[PET-OMat-S (machine-learned potential)] YGaAl2N4 (P-42m): lowest optical phonon at the zone centre (negative if imaginary) = 162.3 cm⁻¹
[PBE] Al3P2As (Imm2), cell parameters taken from Ga3P2As: hole mass (harmonic mean over directions) = 0.346 m_e
[PBE] Mn6AlGaC2 (Fm-3m), -0.8% strain applied along the [111] axis: calculated band gap = 0.00 eV
[MACE-MPA-0+D3(BJ) (machine-learned potential)] paraelectric lithium metatantalate: formation energy = -2.91 eV per atom [lab value: LiTaO3 (hexagonal, R3c): formation enthalpy = -1419.2 kJ/mol (298 K)]
[HSEsol] CuGaI4 (I-4), under biaxial strain of +0.75% in the (001) plane: calculated smallest direct gap = 2.884 eV
[PBEsol] InGa2N3 (P3m1), +2.25% shear strain between [11-20] and [0001] (remark: doubtful: the gap is so narrow that the bands may be inverted): mean electron effective mass = 0.08 electron masses
[r2SCAN] CuZnAs (F-43m): density of states within about 0.2 eV of the Fermi level = 0.059 states/eV per atom
[HSE03] PbHg5S6 (Pm): calculated smallest direct gap = 1.050 eV
[EAM (force field)] FeCoPd (I4mm): volume = 12.6 Å³ per atom
[PBEsol] CdZn3SeTe3 (P3m1), at 3 GPa (remark: without LO-TO splitting): highest zone-center phonon frequency = 213 cm⁻¹
[PBEsol] Cu2CdSnO4 (P-3m1): volume = 14.5 Å³ per atom
[SevenNet-0 (machine-learned potential)] SnS (stannous sulfide) (Pnma), under biaxial strain of -0.8% in the (010) plane: energy relative to the unstrained cell = 0.356 meV/atom, mean in-plane stress, positive in tension = -0.259 GPa